Compound	Symmetry	Case	Theory	EA [eV]
barium zinc oxide (BaZnO₂)	Pna2₁	(100) slab, 6.3 Å thick film	HISS	0.77
ordered Sn₀.₂₅Ge₀.₇₅	I4̄2d	(110) slab, 10.4 Å thick hydrogen-passivated film	DFT (PBEsol)	3.82
distrontium divanadate (Sr₂V₂O₇)	C2/m	(110) slab, 17.6 Å thick film	DFT (r2SCAN)	2.78
AuTlS2	P4/mbm	(100) surface, 7.4 Å film	HISS+SOC	4.63